Relaxed structures from a DFT study of Cr on Si's site at the Si core of the Lomer edge dislocation in SiC (F-43m)

They can include metastable forms and reference structures, such as a clean host or a free molecule. Learned potentials proposed many of the starting structures, and made any amorphous part.

The defect in the dipole's cell (C280CrSi279, charge +2), relaxed in r2SCAN:
560
Lattice="15.3561 -15.482 -1.5404 15.3562 15.482 1.5401 0 0 12.3218" pbc="T T T"
Si 15.284 -13.824 -0.001
C 13.896 -12.651 0
C 16.926 -12.723 -0.001
Si 15.733 -9.395 -0.001
Si 18.805 -9.436 -0.003
Si 12.728 -9.317 -0.001
Si 9.724 -9.205 -0.001
C 14.268 -8.261 -0.001
C 17.302 -8.301 -0.002
C 20.416 -8.348 -0.002
C 8.186 -8.188 -0.001
C 11.264 -8.202 -0.001
Si 6.649 -5.154 0
Si 9.723 -5.159 -0.001
Si 12.738 -5.078 -0.003
Si 15.743 -5.001 -0.004
Si 18.829 -4.954 -0.002
Si 21.971 -4.883 -0.001
Si 25.12 -4.882 -0.001
C 8.189 -4.163 0.001
C 11.2 -4.059 -0.003
C 5.181 -4.046 0.002
C 14.177 -3.92 -0.007
C 17.225 -3.869 -0.003
C 20.347 -3.797 -0.001
C 26.744 -3.797 0
C 23.545 -3.699 -0.001
Si 7.031 -1.017 0.005
Si 9.342 -1.046 0.003
Si 4.149 -0.681 -0.001
Si 12.269 -0.73 -0.014
Si 1.103 -0.589 -0.001
Si 15.293 -0.606 -0.005
Si 18.379 -0.525 -0.001
Si 28.719 -0.52 -0.001
Si 21.561 -0.368 -0.001
Si 25.533 -0.366 -0.001
C 15.044 -14.91 1.54
Si 14.054 -11.564 1.54
Si 17.083 -11.632 1.54
C 15.641 -10.483 1.54
C 18.717 -10.547 1.54
C 12.666 -10.369 1.54
Si 8.185 -7.179 1.54
Si 11.268 -7.185 1.539
Si 14.284 -7.198 1.539
Si 17.322 -7.194 1.539
Si 20.429 -7.2 1.54
Si 23.54 -7.208 1.54
C 6.642 -6.167 1.54
C 9.732 -6.169 1.539
C 12.776 -6.117 1.539
C 15.789 -6.086 1.538
C 18.867 -6.078 1.539
C 21.988 -6.042 1.54
Si 8.187 -3.167 1.541
Si 5.251 -3.005 1.542
Si 11.134 -3.033 1.538
Si 14.08 -2.856 1.534
Si 17.124 -2.775 1.538
Si 20.272 -2.673 1.539
Si 26.825 -2.67 1.54
Si 23.549 -2.54 1.54
C 6.779 -2.026 1.546
C 9.619 -2.046 1.541
C 3.918 -1.759 1.539
C 12.486 -1.796 1.529
C 15.493 -1.69 1.537
C 18.578 -1.621 1.539
C 28.518 -1.616 1.54
C 21.782 -1.485 1.539
C 25.312 -1.484 1.54
Si 10.559 1.277 1.541
Si 2.986 1.595 1.539
Si 13.446 1.556 1.537
Si 16.463 1.65 1.539
Si 19.458 1.754 1.54
Si 27.635 1.757 1.54
Si 22.259 2.085 1.54
Si 24.831 2.086 1.54
C 4.68 2.667 1.539
C 11.691 2.669 1.541
C 14.809 2.758 1.54
C 17.836 2.831 1.54
C 20.708 3.05 1.54
C 26.38 3.051 1.54
C 23.543 3.323 1.54
Si 9.748 5.948 1.532
Si 6.598 5.964 1.524
Si 12.911 6.045 1.537
Si 15.992 6.09 1.539
Si 18.999 6.167 1.539
Si 22.003 6.278 1.54
C 8.181 7.101 1.541
C 11.298 7.121 1.541
C 14.42 7.176 1.539
C 17.459 7.222 1.54
C 20.463 7.281 1.54
Si 18.997 10.417 1.541
Si 12.906 10.531 1.54
Si 15.996 10.492 1.539
C 14.51 11.617 1.54
C 17.562 11.576 1.539
Si 6.085 1.45 1.551
C 7.777 2.565 1.611
Si 15.284 -13.824 3.08
C 13.897 -12.651 3.08
C 16.927 -12.723 3.08
Si 15.733 -9.395 3.081
Si 18.805 -9.436 3.083
Si 12.729 -9.317 3.08
Si 9.725 -9.205 3.08
C 14.268 -8.26 3.081
C 17.302 -8.3 3.081
C 20.416 -8.348 3.082
C 8.186 -8.188 3.08
C 11.265 -8.202 3.08
Si 6.649 -5.155 3.08
Si 9.724 -5.161 3.08
Si 12.741 -5.08 3.08
Si 15.746 -5.002 3.08
Si 18.83 -4.954 3.08
Si 21.972 -4.883 3.08
Si 25.12 -4.882 3.08
C 8.19 -4.166 3.08
C 11.203 -4.06 3.08
C 5.181 -4.047 3.08
C 14.18 -3.922 3.08
C 17.228 -3.87 3.08
C 20.348 -3.798 3.08
C 26.744 -3.797 3.08
C 23.546 -3.699 3.08
Si 9.355 -1.055 3.08
Si 7.031 -1.006 3.08
Si 12.324 -0.772 3.08
Si 4.137 -0.686 3.08
Si 1.098 -0.589 3.08
Si 15.316 -0.616 3.08
Si 18.388 -0.528 3.08
Si 28.717 -0.52 3.08
Si 21.564 -0.368 3.08
Si 25.532 -0.366 3.08
C 10.621 0.288 3.08
C 5.842 0.38 3.08
C 2.764 0.511 3.08
C 13.644 0.48 3.08
C 16.702 0.564 3.08
C 19.78 0.668 3.08
C 27.314 0.67 3.08
C 22.73 1.068 3.08
C 24.362 1.068 3.08
Cr 8.11 3.566 3.079
Si 4.823 3.761 3.08
Si 11.508 3.766 3.08
Si 14.637 3.852 3.08
Si 17.674 3.919 3.08
Si 20.615 4.102 3.08
Si 26.47 4.102 3.08
Si 23.543 4.288 3.08
C 6.53 4.804 3.08
C 9.794 4.761 3.08
C 12.987 4.923 3.08
C 16.08 4.996 3.08
C 19.061 5.113 3.08
C 22.015 5.274 3.08
C 25.069 5.274 3.08
Si 11.294 8.278 3.08
Si 14.407 8.29 3.08
Si 17.447 8.291 3.08
Si 20.46 8.301 3.08
C 9.74 9.438 3.08
C 12.861 9.401 3.08
C 15.942 9.399 3.08
C 18.956 9.371 3.08
Si 14.624 12.719 3.08
Si 17.678 12.657 3.079
C 16.254 13.807 3.08
C 7.781 2.564 4.549
C 15.049 -14.909 4.621
Si 14.059 -11.564 4.62
Si 17.097 -11.631 4.621
C 18.735 -10.552 4.623
C 15.649 -10.485 4.621
C 12.669 -10.37 4.621
Si 8.185 -7.179 4.621
Si 11.269 -7.185 4.621
Si 14.285 -7.198 4.622
Si 17.323 -7.194 4.622
Si 20.43 -7.199 4.625
Si 23.542 -7.207 4.622
C 6.642 -6.167 4.621
C 9.733 -6.169 4.621
C 12.777 -6.117 4.622
C 15.789 -6.086 4.622
C 18.867 -6.077 4.622
C 21.989 -6.042 4.62
Si 8.187 -3.167 4.619
Si 5.251 -3.005 4.619
Si 11.134 -3.033 4.623
Si 14.08 -2.856 4.626
Si 17.123 -2.774 4.622
Si 20.272 -2.673 4.621
Si 26.825 -2.67 4.62
Si 23.549 -2.54 4.62
C 6.779 -2.026 4.614
C 9.619 -2.046 4.62
C 3.918 -1.758 4.621
C 12.486 -1.796 4.631
C 15.493 -1.69 4.623
C 18.578 -1.621 4.621
C 28.518 -1.616 4.62
C 21.782 -1.485 4.62
C 25.312 -1.484 4.62
Si 10.555 1.279 4.618
Si 6.086 1.45 4.609
Si 2.986 1.595 4.621
Si 13.445 1.557 4.623
Si 16.463 1.65 4.621
Si 19.457 1.754 4.62
Si 27.635 1.757 4.62
Si 22.259 2.085 4.62
Si 24.831 2.086 4.62
C 4.681 2.667 4.622
C 11.691 2.668 4.619
C 14.808 2.758 4.62
C 17.836 2.831 4.62
C 20.708 3.05 4.62
C 26.38 3.051 4.62
C 23.543 3.323 4.62
Si 9.747 5.948 4.628
Si 6.598 5.964 4.637
Si 12.91 6.045 4.623
Si 15.992 6.09 4.622
Si 18.999 6.167 4.621
Si 22.003 6.278 4.621
C 8.181 7.101 4.62
C 11.298 7.121 4.619
C 14.42 7.176 4.621
C 17.459 7.222 4.621
C 20.463 7.281 4.621
Si 18.997 10.416 4.62
Si 12.906 10.531 4.62
Si 15.995 10.492 4.621
C 14.51 11.617 4.62
C 17.562 11.576 4.62
C 9.767 4.767 6.149
Si 15.297 -13.823 6.161
C 13.906 -12.652 6.161
C 16.953 -12.724 6.161
Si 15.737 -9.396 6.162
Si 18.813 -9.438 6.164
Si 12.73 -9.318 6.161
Si 9.725 -9.205 6.161
C 14.27 -8.262 6.162
C 17.306 -8.303 6.162
C 20.421 -8.348 6.165
C 8.186 -8.189 6.161
C 11.266 -8.203 6.161
Si 6.649 -5.153 6.16
Si 9.723 -5.159 6.162
Si 12.738 -5.078 6.163
Si 15.743 -5 6.164
Si 18.828 -4.952 6.162
Si 21.971 -4.882 6.161
Si 25.121 -4.882 6.161
C 8.189 -4.163 6.16
C 11.2 -4.059 6.164
C 5.181 -4.046 6.158
C 14.177 -3.92 6.167
C 17.225 -3.868 6.163
C 20.347 -3.797 6.161
C 26.744 -3.796 6.161
C 23.546 -3.698 6.161
Si 7.031 -1.018 6.155
Si 9.341 -1.045 6.157
Si 4.149 -0.681 6.162
Si 12.269 -0.73 6.174
Si 1.103 -0.589 6.162
Si 15.293 -0.606 6.165
Si 18.379 -0.525 6.161
Si 28.719 -0.52 6.161
Si 21.561 -0.368 6.161
Si 25.533 -0.366 6.161
C 10.528 0.35 6.175
C 5.868 0.385 6.156
C 2.774 0.512 6.161
C 13.612 0.495 6.165
C 16.687 0.568 6.161
C 19.774 0.669 6.161
C 27.316 0.67 6.161
C 22.728 1.068 6.161
C 24.361 1.068 6.161
Si 8.124 3.641 6.164
Si 4.862 3.769 6.165
Si 11.482 3.768 6.178
Si 14.625 3.852 6.166
Si 17.669 3.919 6.162
Si 20.614 4.102 6.161
Si 26.472 4.101 6.161
Si 23.543 4.288 6.161
C 6.557 4.809 6.176
C 12.975 4.92 6.16
C 16.074 4.994 6.161
C 19.058 5.111 6.161
C 22.014 5.273 6.161
C 25.07 5.273 6.161
Si 11.294 8.278 6.162
Si 14.407 8.29 6.162
Si 17.447 8.29 6.161
Si 20.46 8.301 6.161
C 9.741 9.439 6.16
C 12.861 9.401 6.16
C 15.942 9.399 6.161
C 18.956 9.371 6.16
Si 14.624 12.719 6.161
Si 17.678 12.657 6.161
C 16.254 13.807 6.161
C 15.055 -14.908 7.701
Si 14.063 -11.564 7.701
Si 17.108 -11.632 7.701
C 18.749 -10.558 7.701
C 15.655 -10.488 7.701
C 12.671 -10.371 7.701
Si 8.185 -7.179 7.701
Si 11.267 -7.185 7.701
Si 14.284 -7.198 7.701
Si 17.323 -7.194 7.701
Si 20.428 -7.197 7.701
Si 23.543 -7.206 7.701
C 6.641 -6.165 7.701
C 9.731 -6.169 7.701
C 12.775 -6.118 7.702
C 15.789 -6.087 7.702
C 18.866 -6.075 7.701
C 21.989 -6.04 7.701
Si 8.185 -3.163 7.7
Si 5.249 -3.007 7.699
Si 11.125 -3.022 7.703
Si 14.061 -2.84 7.706
Si 17.114 -2.769 7.703
Si 20.268 -2.672 7.701
Si 26.826 -2.67 7.701
Si 23.548 -2.54 7.701
C 6.771 -2.03 7.695
C 9.61 -2.038 7.7
C 3.921 -1.756 7.702
C 12.461 -1.775 7.712
C 15.479 -1.682 7.704
C 18.571 -1.619 7.702
C 28.519 -1.616 7.701
C 21.779 -1.485 7.701
C 25.312 -1.484 7.701
Si 6.201 1.437 7.696
Si 10.148 1.449 7.702
Si 3.023 1.595 7.701
Si 13.349 1.592 7.705
Si 16.435 1.657 7.702
Si 19.448 1.756 7.701
Si 27.64 1.757 7.701
Si 22.256 2.085 7.701
Si 24.831 2.085 7.701
C 8.181 2.41 7.673
C 4.76 2.66 7.7
C 11.605 2.652 7.699
C 14.772 2.754 7.7
C 17.822 2.829 7.701
C 20.703 3.049 7.701
C 26.382 3.05 7.701
C 23.543 3.323 7.701
Si 9.748 5.947 7.703
Si 6.603 5.963 7.712
Si 12.909 6.043 7.703
Si 15.99 6.088 7.702
Si 18.998 6.167 7.701
Si 22.003 6.278 7.701
C 8.183 7.105 7.701
C 11.296 7.12 7.699
C 14.419 7.175 7.701
C 17.458 7.221 7.701
C 20.463 7.281 7.701
Si 18.997 10.417 7.7
Si 12.906 10.53 7.701
Si 15.996 10.492 7.701
C 14.51 11.617 7.701
C 17.562 11.576 7.701
Si 15.297 -13.823 9.241
C 13.906 -12.652 9.241
C 16.953 -12.724 9.241
Si 15.737 -9.396 9.24
Si 18.813 -9.438 9.238
Si 12.73 -9.318 9.241
Si 9.724 -9.205 9.241
C 14.27 -8.263 9.24
C 17.306 -8.303 9.24
C 20.421 -8.348 9.236
C 8.185 -8.189 9.241
C 11.265 -8.203 9.241
Si 6.648 -5.152 9.241
Si 9.721 -5.157 9.241
Si 12.735 -5.076 9.241
Si 15.74 -4.998 9.241
Si 18.826 -4.952 9.241
Si 21.971 -4.882 9.241
Si 25.12 -4.882 9.241
C 8.187 -4.161 9.241
C 11.197 -4.057 9.241
C 5.18 -4.046 9.241
C 14.172 -3.917 9.241
C 17.222 -3.868 9.241
C 20.346 -3.796 9.241
C 26.744 -3.796 9.241
C 23.545 -3.698 9.241
Si 7.032 -1.028 9.241
Si 9.333 -1.032 9.241
Si 4.16 -0.678 9.241
Si 12.208 -0.681 9.241
Si 1.109 -0.587 9.241
Si 15.269 -0.593 9.241
Si 18.37 -0.522 9.241
Si 28.721 -0.519 9.241
Si 21.558 -0.367 9.241
Si 25.533 -0.366 9.241
C 5.887 0.385 9.241
C 10.476 0.385 9.241
C 2.785 0.515 9.241
C 13.585 0.508 9.241
C 16.674 0.571 9.241
C 19.768 0.67 9.241
C 27.319 0.671 9.241
C 22.726 1.068 9.241
C 24.361 1.068 9.241
Si 8.181 3.591 9.241
Si 4.889 3.764 9.241
Si 11.475 3.765 9.241
Si 14.618 3.851 9.241
Si 17.666 3.919 9.241
Si 20.612 4.101 9.241
Si 26.473 4.101 9.241
Si 23.542 4.288 9.241
C 6.588 4.783 9.241
C 9.778 4.777 9.241
C 12.975 4.918 9.241
C 16.072 4.992 9.241
C 19.057 5.111 9.241
C 22.014 5.272 9.241
C 25.071 5.272 9.241
Si 11.294 8.276 9.241
Si 14.407 8.29 9.241
Si 17.447 8.291 9.241
Si 20.46 8.301 9.241
C 9.742 9.44 9.241
C 12.86 9.4 9.241
C 15.942 9.399 9.241
C 18.956 9.371 9.241
Si 14.625 12.719 9.241
Si 17.68 12.659 9.242
C 16.256 13.808 9.242
C 15.049 -14.909 10.781
Si 14.059 -11.564 10.781
Si 17.097 -11.631 10.78
C 18.735 -10.552 10.779
C 15.649 -10.486 10.78
C 12.668 -10.37 10.781
Si 8.185 -7.179 10.781
Si 11.267 -7.185 10.78
Si 14.283 -7.198 10.78
Si 17.322 -7.195 10.779
Si 20.43 -7.199 10.777
Si 23.542 -7.207 10.779
C 6.641 -6.165 10.781
C 9.731 -6.169 10.78
C 12.775 -6.118 10.78
C 15.788 -6.087 10.779
C 18.867 -6.078 10.78
C 21.989 -6.042 10.781
Si 8.185 -3.163 10.782
Si 5.249 -3.007 10.783
Si 11.125 -3.022 10.779
Si 14.062 -2.84 10.776
Si 17.114 -2.77 10.779
Si 20.268 -2.672 10.781
Si 26.826 -2.67 10.781
Si 23.548 -2.54 10.781
C 6.771 -2.03 10.787
C 9.61 -2.038 10.782
C 3.921 -1.756 10.781
C 12.462 -1.775 10.77
C 15.48 -1.683 10.778
C 18.571 -1.619 10.78
C 28.519 -1.616 10.781
C 21.779 -1.485 10.781
C 25.312 -1.484 10.781
Si 6.202 1.436 10.786
Si 10.149 1.448 10.78
Si 3.023 1.595 10.781
Si 13.349 1.591 10.778
Si 16.435 1.657 10.78
Si 19.448 1.756 10.781
Si 27.64 1.757 10.781
Si 22.256 2.085 10.781
Si 24.831 2.085 10.781
C 8.181 2.409 10.809
C 4.76 2.66 10.782
C 11.605 2.652 10.783
C 14.772 2.754 10.782
C 17.822 2.829 10.781
C 20.703 3.049 10.781
C 26.382 3.05 10.781
C 23.543 3.323 10.781
Si 9.748 5.947 10.779
Si 6.603 5.963 10.77
Si 12.908 6.043 10.779
Si 15.99 6.088 10.78
Si 18.998 6.167 10.781
Si 22.003 6.277 10.781
C 8.183 7.105 10.781
C 11.296 7.119 10.783
C 14.419 7.175 10.781
C 17.458 7.221 10.781
C 20.463 7.281 10.781
Si 18.997 10.417 10.781
Si 12.906 10.53 10.781
Si 15.996 10.492 10.781
C 14.51 11.617 10.781
C 17.562 11.576 10.781
C 10.53 0.348 12.306
C 5.868 0.385 12.326
C 2.774 0.512 12.321
C 13.613 0.495 12.316
C 16.687 0.568 12.321
C 19.774 0.669 12.321
C 27.316 0.67 12.321
C 22.728 1.068 12.321
C 24.361 1.068 12.321
Si 8.123 3.641 12.317
Si 4.862 3.768 12.316
Si 11.482 3.768 12.305
Si 14.625 3.852 12.316
Si 17.669 3.919 12.32
Si 20.614 4.102 12.321
Si 26.472 4.101 12.321
Si 23.542 4.288 12.321
C 6.557 4.809 12.307
C 9.767 4.767 12.333
C 12.976 4.92 12.322
C 16.074 4.994 12.321
C 19.058 5.112 12.321
C 22.014 5.273 12.321
C 25.07 5.273 12.321
Si 11.294 8.278 12.319
Si 14.407 8.29 12.32
Si 17.447 8.291 12.321
Si 20.461 8.302 12.321
C 9.741 9.439 12.322
C 12.861 9.401 12.322
C 15.942 9.399 12.321
C 18.956 9.371 12.322
Si 14.625 12.719 12.321
Si 17.68 12.659 12.321
C 16.256 13.808 12.321
